Simulation summary

* cubic ZnSe, Sb_Se, charge -1: r2SCAN Sb self-force constant (same in all directions) 12.1 eV/Å²